hybrid DFT (HSE06) run on LiBa3Cu2Se2SF3 (Pmmn) finished: computed energy band gap = 3.0 eV
hybrid DFT (HSE06) run on Sr3In4Ga2As6 (C2/m) finished: computed energy band gap = 0.0 eV
DFT (r2SCAN) run on SiO2 (I4/mmm) (remark: with most of the surface rearranged) finished: Wulff-averaged surface energy = 0.77 J/m^2, percentage of total facet area from the dominant form in the equilibrium morphology = 77 %, flatness of the Wulff construction = 1, equilibrium crystal shape (ECS) elongation = 1.78, ΔEf (5 nm particle) = -2.856 eV per atom; vs measured: SiO2 (amorphous): mean surface energy 0.27 J/m² (surface enthalpy)
hybrid DFT (HSE06) run on Sr3PtTi2O9 (C2/m) finished: computed smallest direct gap = 3.43 eV
r2SCAN+rVV10 run on RaTi3Bi5 (P6/mmm) finished: computed energy band gap = 0.0 eV
DFT (r2SCAN) run on LiNbO3-type ZnGeO3 (R3c), (01-15) face (remark: may be polar) finished: surface energy σ = 1.6 J/m^2
hybrid DFT (HSE06) run on PbGaF7 (C2/m) finished: computed energy band gap = 3.8 eV
DFT (r2SCAN) run on IrZn (P-6m2) finished: mass density = 15.45 g/cm³, decomposition energy (negative if stable) = 20 meV/atom, energy of cohesion = 4.49 eV per atom, DOS at EF = 0.37 per eV per atom
r2SCAN with the RPA's correction run on NiAs-type PtSn (P63/mmc) finished: mean energy of a vacancy set including the random-phase approximation correction = 1.66 eV
DFT (r2SCAN) run on TiMnCo (Cmcm), (011) face finished: vacuum work function = 3.8 eV
DFT (r2SCAN) run on SrSi6N8 (Pmn21) finished: net magnetic moment μ = 0.0 μ_B/atom
DFT (r2SCAN) run on Zr4AgSe2 (I4/mmm) finished: ΔEf = -0.8 eV per atom
RPBE run on Mn3ScN4 (I4/mmm), (100) surface, slab: large finished: ΔE_H (RPBE) = -0.12 eV
DFT (r2SCAN) run on NaAu3Hf2O6 (C2/m), (13-1) surface finished: surface energy σ = 0.9 J/m^2
DFT (r2SCAN) run on W2Mo2C3O2 (R-3m), (01-15) face finished: vacuum work function = 5.3 eV
DFT (r2SCAN) run on LiAgBeSiS4 (I-4) finished: net magnetic moment μ = 0.0 μ_B/atom
G0W0@r2SCAN run on Li2TiCl6 (R-3) finished: quasi-particle gap from single-shot GW = 4.42 eV
DFT (r2SCAN) run on Nb4AlC2 (Cmcm), point defect V_Al^{0}, under aluminum-rich conditions finished: defect formation energy = 2.1 eV
r2SCAN+rVV10 run on SrBr2 (Pa-3), (311) face (remark: perhaps lowered by a distortion) finished: surface energy σ = 0.4 J/m^2
r2SCAN+rVV10 run on Zn11SnTe8Se4 (P1) finished: ΔEf = -0.6 eV per atom
DFT-PBEsol run on Ti4Os5Si (P4/mmm) finished: bulk modulus B0 = 278 GPa
DFT (r2SCAN) run on MgZnAs2 (Pca21) finished: ionisation energy of a hydrogen-like donor = 3.4 meV, effective Bohr radius of a hydrogenic donor = 94.6 Å, static permittivity εs in the screened Coulomb potential of a point charge = 22.2
DFT (r2SCAN) run on TaW2MoTcO15 (P-1) finished: volume = 14 A^3/atom
r2SCAN+U+rVV10 run on LiCrF6 (R-3) finished: mass density = 3.27 g/cm³, decomposition energy (negative if stable) = -20 meV/atom